Computed values

Mg5VO6 (No. 123)
functional: DFT-r2SCAN
magnetization M: 0.00 Bohr magnetons per atom

Ag2HgGeTe4 (I-42m)
functional: r2SCAN+D4
magnetization M: 0.00 Bohr magnetons per atom

Ti3ZnC2 (P63/mmc)
functional: DFT-PBEsol
magnetization M: 0.00 Bohr magnetons per atom

GeSb2Se7 (No. 1)
functional: r2SCAN+rVV10
magnetization M: 0.00 Bohr magnetons per atom

La2Mg3N4 (P21/c)
functional: DFT-r2SCAN
magnetization M: 0.00 Bohr magnetons per atom

MgSiP2 (Pna21)
functional: DFT-r2SCAN
magnetization M: 0.00 Bohr magnetons per atom

Zr2NiGe2 (No. 12)
functional: DFT-r2SCAN
magnetization M: 0.00 Bohr magnetons per atom

Ta3SiBi2 (No. 8)
functional: DFT-r2SCAN
magnetization M: 0.00 Bohr magnetons per atom

Tl2SnS2 (No. 70)
functional: DFT-PBEsol
magnetization M: 0.00 Bohr magnetons per atom

La2NiN2 (I4/mmm)
functional: DFT-r2SCAN
magnetization M: 0.00 Bohr magnetons per atom

HfFe3Ag2As4 (No. 6)
functional: r2SCAN+rVV10
magnetization M: 0.14 Bohr magnetons per atom

NaLi7I8 (No. 225)
functional: DFT-r2SCAN
magnetization M: 0.00 Bohr magnetons per atom

marcasite-type MnSb2
functional: DFT-PBEsol
magnetization M: 0.00 Bohr magnetons per atom

LiHgInSb2 (No. 160)
functional: r2SCAN+rVV10
magnetization M: 0.00 Bohr magnetons per atom

TiCO3 (No. 1)
functional: r2SCAN+U+rVV10
magnetization M: 0.00 Bohr magnetons per atom

La2MoO6 (P-3c1)
functional: SCAN
magnetization M: 0.00 Bohr magnetons per atom